formula  space group  system  method  remark  result
reaction Ru(Me-amd)(CO)* → Ru(Me-amd)* + CO* on Ru/Si-terminated CsCl-type RuSi(110)  -  Me-amd: N,N'-dimethylacetamidinate  harmonic transition-state theory on r²SCAN+rVV10//rev-vdW-DF2  the same calculation in rev-vdW-DF2 missed its lab check on barriers  log10 of the forward rate coefficient in s⁻¹ at 200 °C 2.1; log10 of the forward rate coefficient in s⁻¹ at 300 °C 3.9; log10 of the forward rate coefficient in s⁻¹ at 400 °C 5.2; 300 °C reverse rate constant per site at unit coverages, log10(k/s⁻¹) 8.5
electron-impact dissociative attachment of WH2Cl2 gas forming WH2Cl and Cl⁻  -  -  B2GP-PLYP-D3(BJ)//ωB97X-D3(BJ)  not checked against measurements  0 K thermochemical limit for the reaction 1.01 eV
isolated Ir adatom on clean β-Mo2N(001)  -  without surface reaction  r²SCAN+rVV10  this method missed its lab check; rests on an intact structure that is metastable against reacting with the surface; the slab's magnetism may be an artefact  −E_ads, relative to the free atom (positive for stable adsorption) 6.41 eV
Al3Sc  Pm-3m  free-standing 1.89 nm thick (111) film, 8 atomic layers, 300 K, current along [1-21]  RPBE on rescaled r²SCAN geometries  not checked against measurements  width-normalized ballistic conductance at ΔEF = -0.2 eV 11.3 G₀/nm; width-normalized ballistic conductance at ΔEF = -0.1 eV 10.8 G₀/nm; width-normalized ballistic conductance at ΔEF = +0.1 eV 8.40 G₀/nm; width-normalized ballistic conductance at ΔEF = +0.2 eV 8.83 G₀/nm